Simulation summary

Q: What does LAK on r2SCAN geometries give for an O atom (bonded to 2 In and 1 Zn; to 3 In and 1 Zn without the defect; 1.71 Å from the defect) at interstitial H (charge +1; as a hydroxyl; nearest metals Zn at 2.3 Å, In at 2.6 Å, In at 2.6 Å, Zn at 2.6 Å and In at 3.0 Å) in amorphous indium gallium zinc oxide with an atomic ratio of In:Ga:Zn = 4:2:3 (remark: such values missed their lab check; a learned potential made the glass; the structure isn't a minimum in HSE06; includes a lasting rearrangement of the glass)?
A: The ¹⁷O quadrupole coupling C_Q (eQV_zz/h) is 3.38 MHz.

Task: estimate the LAK on r2SCAN geometries result for an O atom (bonded to 1 Ga and 2 Zn; 3.50 Å from the defect) at interstitial H (charge +1; as a hydroxyl; nearest metals Zn at 2.3 Å, Ga at 2.4 Å, Zn at 2.6 Å, Zn at 2.8 Å and Ga at 3.1 Å) in amorphous gallium-zinc oxide (2:1 Ga:Zn) (remark: such values missed their lab check; a learned potential made the glass; the sign means little, as η is near 1).
Answer: ¹⁷O quadrupole coupling C_Q (eQV_zz/h) -3.38 MHz

Q: What does HSE06 on r2SCAN geometries give for an O atom (bonded to 3 In and 1 Zn at 1.94 to 2.25 Å) in amorphous indium gallium zinc oxide with an atomic ratio of In:Ga:Zn = 3:1:2 (quenched sample no. 4, free of defects) (remark: such values missed their lab check; a learned potential made the glass)?
A: The ¹⁷O quadrupole coupling C_Q (eQV_zz/h) is 1.47 MHz.

Q: What does r2SCAN meta-GGA give for an O atom (bonded to 2 In and 1 Zn; 3.89 Å from the defect) at interstitial H (charge +1; as a hydroxyl; nearest metals Zn at 2.7 Å, Zn at 2.7 Å, Zn at 2.7 Å, Zn at 3.5 Å and In at 3.8 Å) in amorphous InGaZnO<sub>4</sub> with a low mass density of 5.24 g cm⁻³ (remark: such values missed their lab check; a learned potential made the glass)?
A: The ¹⁷O quadrupole coupling C_Q (eQV_zz/h) is 5.00 MHz and the EFG asymmetry parameter η is 0.72.